Compound; System; Functional; Remark; Bader charge of Hf (ground state) [e]; Bader charge of Hf (with the core hole, counting its charge) [e]
bare monoclinic HfO2(001); "surface Hf atom (bonded to 6 O; 0.9 Å below the adsorbate-free surface's top heavy atom) beside intact adsorbed BCl3, coverage 0.95 per nm²"; r2SCAN on r2SCAN+rVV10 geometries; "the surface is metastable, as it has a lower form; at best metastable, as a reacted form is lower; a bond of the surface opens"; 2.64; 2.78